Computed values

At the hybrid DFT (HSE06) level, MoTe3O12 [P21] shows a calculated bandgap of 3.16 eV.
According to r²SCAN+rVV10, Be2GaAlSbAsTe2 [P21] has a calculated bandgap of 1.40 eV.
At the hybrid DFT (HSE06) level, LiCaGaAsS [No. 166] shows a calculated bandgap of 1.58 eV.
At the hybrid DFT (HSE06) level, LiGdGe30Te24Se8 [Cm] shows a calculated bandgap of 0.76 eV.